First-principles data

With r2SCAN+rVV10, we obtain for monoclinic (P21/c) ZrO2 with Ba on 6.25% of the cation sites and compensating vacancies on 3.12% of the O sites (clamped to the polar phase's (001) plane at -2% biaxial strain, in its own lowest orientation, one quasi-random Zr30Ba2O62 cell) a σ∥ (mean in-plane stress, tensile positive) of -8.0 GPa.
Calculations on La/Nb co-doped tetragonal ZrO2 (P42/nmc) with 6.25% La and 6.25% Nb on the cation sites (lattice-matched to the polar phase's (001) plane under 0% biaxial strain, own minimum-energy orientation, cation disorder from a single Zr28La2Nb2O64 SQS) with r2SCAN+rVV10 yield a σ∥ (mean in-plane stress, tensile positive) of 1.0 GPa.